{"compound": "MnFe6(1 0 0) slab", "space_group": "C2/m", "system": "4.4 Å thick", "method": "PET-OMat-S (machine-learned potential)", "surface energy γ [J m-2]": 2.8}
{"compound": "GaAlSb2(11-20) slab", "space_group": "R3m", "system": "8.8 Å thick", "method": "PET-OMAD-S (machine-learned potential)", "surface energy γ [J m-2]": 0.6}
{"compound": "LiAsSe2", "space_group": "Cc", "system": "(010) surface, 13.5 Å film", "method": "revPBE+D3(BJ)", "remark": "doubtful: it includes the strain energy of another functional's geometry", "surface energy γ [J m-2]": 0.5}
{"compound": "vacancy-ordered double perovskite cesium chlorostannate(1 1 1) slab", "space_group": "Fm-3m", "system": "12.4 Å thick", "method": "r2SCAN", "surface energy γ [J m-2]": 0.1}
{"compound": "Al2AsSb(11-20) slab", "space_group": "R3m", "system": "12.6 Å thick", "method": "PET-OMAD-S (machine-learned potential)", "surface energy γ [J m-2]": 0.6}
{"compound": "AlN", "space_group": "Fm-3m", "system": "(110) surface, 21.5 Å film", "method": "r2SCAN", "surface energy γ [J m-2]": 3.6}
{"compound": "Hg2SSe(11-20) slab", "space_group": "P3m1", "system": "6.4 Å thick", "method": "PBEsol", "surface energy γ [J m-2]": 0.2}
{"compound": "HfTiSi2(1 1 0) slab", "space_group": "Pmc21", "system": "9.0 Å thick", "method": "PW91", "remark": "doubtful: it includes the strain energy of another functional's geometry", "surface energy γ [J m-2]": 2.1}
{"compound": "InAl2N3(11-20) slab", "space_group": "P3m1", "system": "8.1 Å thick", "method": "PET-OMat-S (machine-learned potential)", "surface energy γ [J m-2]": 1.5}
{"compound": "LiCo2GaO4(0 1 0) slab", "space_group": "C2/m", "system": "5.7 Å thick", "method": "r2SCAN+rVV10", "surface energy γ [J m-2]": 1.3}
{"compound": "Cs2MgCdBr6(10-10) slab", "space_group": "P-3m1", "system": "13.1 Å thick", "method": "PET-OMat-S (machine-learned potential)", "surface energy γ [J m-2]": 0.1}
{"compound": "NbW(0 0 1) slab", "space_group": "Cmme", "system": "9.2 Å thick", "method": "PBE", "surface energy γ [J m-2]": 2.2}